According to PET-MAD (a learned potential), O hopping along Si¹⁺-CH2(for O)-Si³⁺ at a Si(001)/SiO2 interface, model B (across 31: Si-O-Si 167°) at +7.0% strain has a total-energy change for the migration step of -0.446 eV and an activation energy for migration of 2.83 eV.

At the HSE06+SOC level, sample 13 of silicon contacted by amorphous Ti0.50Si0.50 with the Si atom at site 2 of plane 1 (adjacent to 2 Ti and 3 Si) replaced by S shows an E_seg (bulk → site) of -1.61 eV and a shift in the Schottky barrier for electrons of -0.186 eV.

According to CCSD(T) at the basis limit, the reaction of two HF with HF2Si-OSiF3 has an activation energy of 0.423 eV and a ΔE_rxn of -0.176 eV.

At the a tunnelling model on HSE06+SOC level, the aluminum impurity occupying silicon site 3 in plane 2, surrounded by 4 Si, at an amorphous Ti0.50Si0.50 contact on silicon (wide sample 6) shows a decimal logarithm of the specific contact resistivity in ohm cm² of -8.83.